| compound | system | method | remark | energy of mixing from PdPtCl4 and PdPtBr4 as such sheets [meV/atom] |
|---|---|---|---|---|
| PdPtBrCl3 | nanosheet | LDA | doubtful: it includes the strain energy of another functional's geometry | 5.166 |